Computed values

rhombohedral Zr$_2$VFe$_3$ (R$\bar{3}$m), at 4 GPa; MACE-MPA-0 (machine-learned potential); lowest optical-branch frequency at the BZ center (negative for an imaginary mode) 132.1 1/cm